Simulation summary

According to r2SCAN, tetragonal GePd₂ (#129) has a volume of 15 Å³/atom.
At the vdW-DF2 level, trigonal CrGa₂O₄ (#164) shows a net moment of 0.5 μB/atom.
At the r2SCAN level, monoclinic BGaP₄Sc₂ (#6) shows a density of 3.520 g/cm³, a mean distance to the nearest neighbour of 2.214 Å, a lattice constant a of 4.133 Å, a lattice constant b of 3.704 Å, a lattice constant c of 9.070 Å and a β of the conventional cell of 90.05 °.
At the r2SCAN+rVV10 level, CoGa2Se4 (I-42m) (-0.75% biaxial strain in the (001) plane) shows a net moment of 0.0 μB/atom.